r2SCAN meta-GGA predicts that ScPb2 [P21/m] has a D(E) averaged from about 0.4 eV below to about 0.4 eV above EF of 0.575 states/eV per atom, a G_VRH of 26.21 GPa, an E_VRH of 68.38 GPa, a Poisson's ratio from the Hill-averaged bulk and shear moduli of 0.304, a polycrystalline P-wave velocity of 3.094 km/s and a vt (polycrystal) of 1.641 km/s. DFT (PBEsol) gives a (111)-oriented film of TiAl₃ (slab thickness of about 11 Å) a D(E) averaged from about 0.2 eV below to about 0.2 eV above EF of 0.386 states/eV per atom. BEEF-vdW predicts that the (101) surface plane of CoAuSn₄ [P4/mmm] (14.8 Å slab) has a D(E) averaged from about 0.2 eV below to about 0.2 eV above EF of 0.547 states/eV per atom. HSE06 hybrid DFT predicts that the (100) surface plane of Fr₂TaOCl₅ [I4mm] (14.2 Å slab) has an electron affinity χ of 3.5 eV. DFT (PBEsol) gives Ba₄SiCl₄ [C2/m] an elastic Debye temperature θD of 149.6 K. HSE06 hybrid DFT gives La2PtGa [P21/m] a D(E) averaged from about 0.2 eV below to about 0.2 eV above EF of 0.683 states/eV per atom. r2SCAN meta-GGA gives Ba substituting for Cs (8-fold site) in Cs2Te3 [Cmc21] (8.33% Ba) a lattice constant a of 8.828 angstrom, a cell parameter along the b axis of 11.91 angstrom, a unit-cell parameter c of 8.694 angstrom, an average distance from the impurity site to the 8 nearest atoms of 3.719 angstrom and a relative variation of the volume per atom of -2.973 %. optPBE-vdW predicts that the (100) surface plane of Ni₇GaP₂ [I4/mmm] (7.2 Å slab) (remark: doubtful: it includes the strain energy of another functional's geometry) has a γ_surf of 1.7 J m-2.